## Ti2LaKO6 (P4/mmm), sheared by +1.2% between the [100] and [001] axes
PBE0 results
calculated smallest direct gap: 4.290 eV

## In3GaAlN5 (R3m)
PBE0 results
calculated smallest direct gap: 1.909 eV

## InN (F-43m)
PBE0 results
calculated smallest direct gap: 0.988 eV
lab value: band gap 0.61 eV (zincblende, direct)

## MoW3O12 (Pmm2), biaxial ε_∥ = -0.8%, (001) plane
HSE results
calculated smallest direct gap: 1.487 eV

## Al5Ga3N8 (P-4), -3.6% biaxial strain in the (100) plane, other dimensions held
PBE+D4 results
calculated smallest direct gap: 3.350 eV

## rhombohedral RbGeI3
vdW-DF-cx results
remark: doubtful: the k-mesh, or the interpolation on it, may be too coarse
calculated smallest direct gap: 0.437 eV

## cubic BiLi3
PBE0 results
calculated smallest direct gap: 2.382 eV

## orthorhombic TiBaO3, (010)-plane biaxial strain: +2%, cell clamped out of plane
GW (G0W0@PBE) results
calculated smallest direct gap: 4.219 eV
lab value: unstrained TiBaO3 (tetragonal, P4mm): smallest direct gap 3.05 eV (single crystal, 298 K, from k^2 extrapolation, optical absorption edge)